Computed values

Calculations on the third transition state in the aqueous cleavage of the Ga-O bond of [Ga(OH)3-OSi(OH)3]⁻ (a cluster model of a silicate of Ga) by HF2⁻ (3 further explicit waters, etchant at 1 mol/L, a path on which the metal first binds the new group; at this point: Ga-O breaks) with B3LYP-D4/C-PCM (remark: continuum solvation is poor at so high a charge) yield a Ga-O distance (bond to the leaving group) of 2.958 Å and a magnitude of the imaginary frequency of 67 cm-1.
With B3LYP-D4/C-PCM, we obtain for the third transition state in the aqueous cleavage of the Ga-O bond of Ga(OH)2(H2O)-OSi(OH)3 (a cluster model of a silicate of Ga) by HCl (3 further explicit waters, etchant at 1 mol/L, its parts already together, a path on which the metal first binds the new group; at this point: Ga-O breaks) a Ga-O distance (bond to the leaving group) of 2.902 Å and a magnitude of the imaginary frequency of 106 cm-1.
Calculations on the first transition state of Ga-O bond breaking in the wet etching of Ga<sub>2</sub>O<sub>3</sub> by aqueous HF<sub>2</sub>⁻ (cluster model Ga(OH)F(H<sub>2</sub>O)-OGa(OH)<sub>2</sub>(H<sub>2</sub>O)) (3 further explicit waters, etchant at 1 mol/L, a path on which the metal first binds the new group; at this point: Ga-F forms) with B3LYP-D4/C-PCM yield a Ga-O distance (bond to the leaving group) of 1.894 Å, a magnitude of the imaginary frequency of 126 cm-1, a Ga-F distance (forming bond) of 2.593 Å and an angle between the forming bond and the bond to the leaving group of 63 degrees.
With B3LYP-D4/C-PCM, we obtain for TS2 for Ga–O cleavage in GaF<sub>2</sub>(H<sub>2</sub>O)-OGa(OH)<sub>2</sub>(H<sub>2</sub>O) (Ga<sub>2</sub>O<sub>3</sub> cluster model) by HF + H<sub>3</sub>O⁺ in water (3 further explicit waters, etchant at 1 mol/L, its parts already together, a path on which the metal first binds the new group; at this point: Ga-O breaks) a Ga-O distance (bond to the leaving group) of 3.023 Å and a magnitude of the imaginary frequency of 56 cm-1.
Calculations on the second intermediate in the aqueous cleavage of the Ga-O bond of Ga(OH)2(H2O)-OGa(OH)2(H2O) (a cluster model of Ga2O3) by HF2⁻ with NH4⁺ (3 further explicit waters, etchant at 1 mol/L, its parts already together, a path on which the metal first binds the new group; at this point: with the bond whole and a new group other than water on the metal) with B3LYP-D4/C-PCM yield a Ga-O distance (bond to the leaving group) of 1.911 Å.
Calculations on gaseous GaO⁻ (singlet, anion of: gallium monoxide) with ωB97X-D3(BJ) yield a Ga-O distance of 1.709 Å.
Calculations on the second transition state for Ga–O bond cleavage in Ga(OH)<sub>2</sub>(H<sub>2</sub>O)-OGa(OH)<sub>2</sub>(H<sub>2</sub>O) (Ga<sub>2</sub>O<sub>3</sub> cluster model) by HF in aqueous solution (3 further explicit waters, etchant at 1 mol/L, a path on which the metal first binds the new group; at this point: Ga-O breaks) with B3LYP-D4/C-PCM yield a Ga-O distance (bond to the leaving group) of 2.743 Å and a magnitude of the imaginary frequency of 87 cm-1.
With ωB97X-D3(BJ), we obtain for gaseous Ga(hfac) (name: (hexafluoroacetylacetonato)gallium) a Ga-O distance (center to ligand) of 2.085 Å and a O-Ga-O angle of 83 degrees.
With B3LYP-D4/C-PCM, we obtain for the second transition state in the aqueous cleavage of the Ga-O bond of Ga(OH)2(H2O)-OZn(OH)(H2O)2 (a cluster model of an oxide of In, Ga, Zn or Sn, such as IGZO or ITO) by HF with H3O⁺ (3 further explicit waters, etchant at 1 mol/L, its parts already together, a path on which the metal first binds the new group; at this point: Ga-O breaks and H transfer) a Ga-O distance (bond to the leaving group) of 2.542 Å and a magnitude of the imaginary frequency of 165 cm-1.
With ωB97X-D3(BJ), we obtain for gaseous GaOBr (name: bromooxogallium) a Ga-O distance of 1.642 Å, a Ga-Br distance of 2.211 Å and a Br-Ga-O angle of 180 degrees.
Calculations on the first transition state in the aqueous cleavage of the Ga-O bond of Ga(OH)2(H2O)-OSn(OH)3 (a cluster model of an oxide of In, Ga, Zn or Sn, such as IGZO or ITO) by H2O2 (keeping its O-O bond) (3 further explicit waters, etchant at 1 mol/L, a path on which the metal first binds the new group; at this point: Ga-O forms and H transfer) with B3LYP-D4/C-PCM yield a Ga-O distance (bond to the leaving group) of 1.901 Å, a magnitude of the imaginary frequency of 70 cm-1, a Ga-O distance (forming bond) of 2.393 Å and an angle between the forming bond and the bond to the leaving group of 78 degrees.
With B3LYP-D4/C-PCM, we obtain for the transition state in the aqueous cleavage of the Ga-O bond of [Ga(OH)3-OSi(OH)3]⁻ (a cluster model of a silicate of Ga) by OH⁻ (3 further explicit waters, etchant at 1 mol/L, hydrolysis; at this point: Ga-O breaks) (remark: continuum solvation is poor at so high a charge) a Ga-O distance (bond to the leaving group) of 2.633 Å and a magnitude of the imaginary frequency of 104 cm-1.
With ωB97X-D3(BJ), we obtain for gaseous GaOCl⁻ (doublet, anion of: chlorooxogallium) a Ga-O distance of 1.716 Å, a Ga-Cl distance of 2.321 Å and a Cl-Ga-O angle of 125 degrees.
With B3LYP-D4/C-PCM, we obtain for the first transition state in the aqueous cleavage of the Ga-O bond of [Ga(OH)3-OSi(OH)3]⁻ (a cluster model of a silicate of Ga) by F⁻ (3 further explicit waters, etchant at 1 mol/L, a path on which the metal first binds the new group; at this point: Ga-F forms) (remark: continuum solvation is poor at so high a charge) a Ga-O distance (bond to the leaving group) of 1.883 Å, a magnitude of the imaginary frequency of 62 cm-1, a Ga-F distance (forming bond) of 2.301 Å and an angle between the forming bond and the bond to the leaving group of 86 degrees.
With B3LYP-D4/C-PCM, we obtain for the second transition state in the aqueous cleavage of the Ga-O bond of GaF2(H2O)-OGa(OH)2(H2O) (a cluster model of Ga2O3) by H2O2 (keeping its O-O bond) (3 further explicit waters, etchant at 1 mol/L, a path on which the metal first binds the new group; at this point: Ga-O breaks) a Ga-O distance (bond to the leaving group) of 3.126 Å and a magnitude of the imaginary frequency of 48 cm-1.
With B3LYP-D4/C-PCM, we obtain for the intermediate in the aqueous cleavage of the Ga-O bond of Ga(OH)F(H2O)-OGa(OH)2(H2O) (a cluster model of Ga2O3) by H2O2 (keeping its O-O bond) (3 further explicit waters, etchant at 1 mol/L, a path on which the metal first binds the new group; at this point: with the bond whole and a new group other than water on the metal) a Ga-O distance (bond to the leaving group) of 1.909 Å.